{"formula": "triclinic Ti3O5(SeO3)", "sg": "P1", "xc": "r2SCAN meta-GGA", "elastic constant (C44) [GPa]": 40.1, "elastic constant (C55) [GPa]": 42.7, "elastic constant (C66) [GPa]": 43.6, "elastic constant (C14) [GPa]": -0.4, "elastic constant (C15) [GPa]": -9.9, "elastic constant (C16) [GPa]": -2.6}